## a-InGaZnO4 at a low density of 5.53 g/cm³, O atom (bonded to 3 In; 3.75 Å from the defect) at an O vacancy (charge +2; the missing O was bonded to 2 In and 1 Zn; nearest metals Zn at 2.8 Å, In at 2.9 Å, Zn at 3.2 Å, In at 3.3 Å and Ga at 3.6 Å)
HSE06 on r²SCAN geometries results
remark: such values missed their lab check; a learned potential made the glass
¹⁷O quadrupolar coupling constant C_Q: 4.98 MHz